{"formula": "Sb1 Sn1 Te1", "sg": "P-3m1", "xc": "r2SCAN meta-GGA", "mean atomic volume [Å³/atom]": 31}